KIn₂CSb (#99), +1.5% biaxial strain in the (001) plane; DFT-LDA (remark: doubtful); average DOS within approximately ±0.2 eV of the Fermi level: 0.331 states/eV per atom
Y₂Ge₂Te₅ (#164), P-3m1 order with 29% unlike pairs; HSE06@PBE; calculated E_g: 1.40 eV
Co₂InNi (#65), on the lattice of Co2PdNi; PW91; magnetization M: 0.69 μB per atom
In₂Ga₃AlSb₆ (#156); DFT (PBE) (remark: doubtful); C44: 21.70 GPa; polycrystalline Poisson's ratio ν (Hill average): 0.292; empirically estimated Vickers hardness: 3.071 GPa; longitudinal wave speed c_L in a polycrystal: 3.668 km/s; polycrystalline transverse sound velocity: 1.989 km/s; elastic-constant Debye temperature T_D: 207.7 K
AsTaO₄ (#52); PBE0; calculated E_g: 4.98 eV
AuGaPAs (Pmm2); DFT (PBEsol); average DOS within approximately ±0.2 eV of the Fermi level: 0.352 states/eV per atom; average Fermi velocity: 6.915 10⁵ m/s; Hill-averaged shear modulus G_H: 21.93 GPa; Hill-averaged Young's modulus: 60.39 GPa; polycrystalline Poisson's ratio ν (Hill average): 0.377; longitudinal wave speed c_L in a polycrystal: 3.934 km/s
cinnabar-type HgSe (P3221), -0.5% biaxial strain in the (0001) plane; PBE0@PBE; calculated E_g: 1.61 eV [measured: unstrained HgSe (F-43m): band gap = 0.0 eV (zero-gap material)]
CdZnSSe (#156); DFT (r2SCAN); formation enthalpy: -0.80 eV/atom